Simulation summary

* isolated neutral Si–Ag atom pair, lowest electronic state found, positive if the Ag end is positive: scalar-relativistic r2SCAN permanent dipole moment (PDM) at R = 0.2 Å -0.18 D, permanent dipole moment (PDM) at R = 0.25 Å -1.25 D, permanent dipole moment (PDM) at R = 0.3 Å -0.88 D, permanent dipole moment (PDM) at R = 0.35 Å 0.13 D, permanent dipole moment (PDM) at R = 0.4 Å 0.04 D, permanent dipole moment (PDM) at R = 0.45 Å 0.34 D